Simulation summary

With DFT-PBEsol, we obtain for Rh5 cluster adsorbed on clean TiN(100) (unreacted with the surface) (remark: the same calculation in r2SCAN+rVV10 missed its lab check) an energy of the heaped or upright form less the flat-lying form of -0.94 eV.